First-principles data

r2SCAN+U predicts that Na4NiTeO6 in P-1 has an rms vibrational amplitude of Na in the a direction at 298 K of 0.106 Å, an RMS atomic displacement (Na, b axis, 298 K) of 0.129 Å, a √⟨u_c²⟩ of Na at 298 K of 0.125 Å, an rms vibrational amplitude of Ni in the a direction at 298 K of 0.065 Å, an RMS atomic displacement (Ni, b axis, 298 K) of 0.074 Å and a √⟨u_c²⟩ of Ni at 298 K of 0.067 Å.
r2SCAN gives BaVF7 in P21/m an rms vibrational amplitude of Ba in the a direction at 298 K of 0.112 Å, an RMS atomic displacement (Ba, b axis, 298 K) of 0.105 Å, a √⟨u_c²⟩ of Ba at 298 K of 0.096 Å, an rms vibrational amplitude of V in the a direction at 298 K of 0.094 Å, an RMS atomic displacement (V, b axis, 298 K) of 0.094 Å and a √⟨u_c²⟩ of V at 298 K of 0.094 Å.
r2SCAN+rVV10 predicts that BaSnS2 in P21/c has an rms vibrational amplitude of S in the a direction at 298 K of 0.118 Å, an RMS atomic displacement (S, b axis, 298 K) of 0.132 Å and a √⟨u_c²⟩ of S at 298 K of 0.120 Å.
r2SCAN gives CaMgZnF6 in P-31c a √⟨u_c²⟩ of F at 298 K of 0.115 Å and a F RMS displacement ⊥ c at 298 K of 0.106 Å.
r2SCAN+U predicts that MoF3 in R-3c has a √⟨u_c²⟩ of Mo at 298 K of 0.094 Å, a Mo RMS displacement ⊥ c at 298 K of 0.106 Å, a √⟨u_c²⟩ of F at 298 K of 0.136 Å and a F RMS displacement ⊥ c at 298 K of 0.134 Å.
r2SCAN+rVV10 gives Ba3OS2 in P-3m1 a √⟨u_c²⟩ of Ba at 298 K of 0.100 Å, a Ba RMS displacement ⊥ c at 298 K of 0.109 Å, a √⟨u_c²⟩ of O at 298 K of 0.140 Å, an O RMS displacement ⊥ c at 298 K of 0.157 Å, a √⟨u_c²⟩ of S at 298 K of 0.104 Å and a S RMS displacement ⊥ c at 298 K of 0.105 Å.
r2SCAN+rVV10 predicts that AgCd2InS4 in I-42m has a √⟨u_c²⟩ of S at 298 K of 0.128 Å and a S RMS displacement ⊥ c at 298 K of 0.125 Å.
r2SCAN predicts that V2C in P-3m1 has a √⟨u_c²⟩ of V at 298 K of 0.052 Å, a V RMS displacement ⊥ c at 298 K of 0.055 Å, a √⟨u_c²⟩ of C at 298 K of 0.062 Å and a C RMS displacement ⊥ c at 298 K of 0.057 Å.
r2SCAN gives CaGeWO6 in P-31c a √⟨u_c²⟩ of O at 298 K of 0.090 Å and an O RMS displacement ⊥ c at 298 K of 0.085 Å.
r2SCAN gives Ba2CuAuO4 in P4/mmm a √⟨u_c²⟩ of O at 298 K of 0.113 Å and an O RMS displacement ⊥ c at 298 K of 0.100 Å.
r2SCAN gives Sr2CoN2 in I4/mmm a √⟨u_c²⟩ of Sr at 298 K of 0.081 Å, a Sr RMS displacement ⊥ c at 298 K of 0.083 Å, a √⟨u_c²⟩ of Co at 298 K of 0.073 Å, a Co RMS displacement ⊥ c at 298 K of 0.092 Å, a √⟨u_c²⟩ of N at 298 K of 0.079 Å and a N RMS displacement ⊥ c at 298 K of 0.098 Å.
r2SCAN gives Tb2GeB2O8 in Pbcn an rms vibrational amplitude of Tb in the a direction at 298 K of 0.060 Å, an RMS atomic displacement (Tb, b axis, 298 K) of 0.063 Å, a √⟨u_c²⟩ of Tb at 298 K of 0.074 Å, an rms vibrational amplitude of Ge in the a direction at 298 K of 0.057 Å, an RMS atomic displacement (Ge, b axis, 298 K) of 0.062 Å and a √⟨u_c²⟩ of Ge at 298 K of 0.066 Å.
r2SCAN predicts that InZr2(PO4)3 in R-3c has a √⟨u_c²⟩ of O at 298 K of 0.118 Å and an O RMS displacement ⊥ c at 298 K of 0.123 Å.
r2SCAN+U predicts that Ti2VO5 in C2/c has an rms vibrational amplitude of O in the a direction at 298 K of 0.075 Å, an RMS atomic displacement (O, b axis, 298 K) of 0.071 Å and a √⟨u_c²⟩ of O at 298 K of 0.075 Å.
r2SCAN predicts that Sr3Ga2P4 in C2/c has an rms vibrational amplitude of Sr in the a direction at 298 K of 0.101 Å, an RMS atomic displacement (Sr, b axis, 298 K) of 0.095 Å, a √⟨u_c²⟩ of Sr at 298 K of 0.123 Å, an rms vibrational amplitude of Ga in the a direction at 298 K of 0.092 Å, an RMS atomic displacement (Ga, b axis, 298 K) of 0.086 Å and a √⟨u_c²⟩ of Ga at 298 K of 0.093 Å.
r2SCAN+U predicts that Zn2Fe3RhO8 in R-3m has a √⟨u_c²⟩ of O at 298 K of 0.069 Å and an O RMS displacement ⊥ c at 298 K of 0.072 Å.
r2SCAN gives Mn2Fe3Al3 in Immm an rms vibrational amplitude of Al in the a direction at 298 K of 0.074 Å, an RMS atomic displacement (Al, b axis, 298 K) of 0.079 Å and a √⟨u_c²⟩ of Al at 298 K of 0.073 Å.
r2SCAN gives PdAs2O6 in P-31m a √⟨u_c²⟩ of Pd at 298 K of 0.064 Å, a Pd RMS displacement ⊥ c at 298 K of 0.062 Å, a √⟨u_c²⟩ of As at 298 K of 0.063 Å, an As RMS displacement ⊥ c at 298 K of 0.051 Å, a √⟨u_c²⟩ of O at 298 K of 0.074 Å and an O RMS displacement ⊥ c at 298 K of 0.067 Å.
r2SCAN gives CaTaF7 in P2_1/m an rms vibrational amplitude of Ca in the a direction at 298 K of 0.108 Å, an RMS atomic displacement (Ca, b axis, 298 K) of 0.114 Å, a √⟨u_c²⟩ of Ca at 298 K of 0.094 Å, an rms vibrational amplitude of Ta in the a direction at 298 K of 0.079 Å, an RMS atomic displacement (Ta, b axis, 298 K) of 0.092 Å and a √⟨u_c²⟩ of Ta at 298 K of 0.077 Å.
r2SCAN+U gives CdMn2O4 in I41/amd a √⟨u_c²⟩ of Cd at 298 K of 0.080 Å, a Cd RMS displacement ⊥ c at 298 K of 0.088 Å, a √⟨u_c²⟩ of Mn at 298 K of 0.086 Å, a Mn RMS displacement ⊥ c at 298 K of 0.069 Å, a √⟨u_c²⟩ of O at 298 K of 0.094 Å and an O RMS displacement ⊥ c at 298 K of 0.078 Å.
r2SCAN+rVV10 predicts that Dy(OH)2Cl in P2_1/m has an rms vibrational amplitude of H in the a direction at 298 K of 0.169 Å, an RMS atomic displacement (H, b axis, 298 K) of 0.186 Å, a √⟨u_c²⟩ of H at 298 K of 0.131 Å, an rms vibrational amplitude of Cl in the a direction at 298 K of 0.120 Å, an RMS atomic displacement (Cl, b axis, 298 K) of 0.098 Å and a √⟨u_c²⟩ of Cl at 298 K of 0.097 Å.
r2SCAN predicts that LiLa2HO3 in Immm has an rms vibrational amplitude of O in the a direction at 298 K of 0.097 Å, an RMS atomic displacement (O, b axis, 298 K) of 0.088 Å, a √⟨u_c²⟩ of O at 298 K of 0.083 Å, an rms vibrational amplitude of H in the a direction at 298 K of 0.120 Å, an RMS atomic displacement (H, b axis, 298 K) of 0.140 Å and a √⟨u_c²⟩ of H at 298 K of 0.167 Å.
r2SCAN predicts that Co2Si in Pnma has an rms vibrational amplitude of Co in the a direction at 298 K of 0.063 Å, an RMS atomic displacement (Co, b axis, 298 K) of 0.062 Å, a √⟨u_c²⟩ of Co at 298 K of 0.062 Å, an rms vibrational amplitude of Si in the a direction at 298 K of 0.077 Å, an RMS atomic displacement (Si, b axis, 298 K) of 0.059 Å and a √⟨u_c²⟩ of Si at 298 K of 0.069 Å.
r2SCAN predicts that Ti5Ga3 in P6_3/mcm has a √⟨u_c²⟩ of Ti at 298 K of 0.074 Å, a Ti RMS displacement ⊥ c at 298 K of 0.076 Å, a √⟨u_c²⟩ of Ga at 298 K of 0.089 Å and a Ga RMS displacement ⊥ c at 298 K of 0.069 Å.